Simulation summary

- H–Si(111) (one Si–H bond per top-layer atom), surface Si atom (bonded to H and 2 Si, and to Br of the adsorbate; 0.6 Å above the adsorbate-free surface's top heavy atom) beside reacted Br2 (split into 2 × Br (on Si)), surface concentration Γ = 0.87 nm⁻²: r2SCAN on r2SCAN+rVV10 geometries (remark: other products may be lower) Bader atomic charge q(Si) in the electronic ground state 1.14 e, net Bader charge of the core-ionized silicon atom, core-hole charge included 0.00 e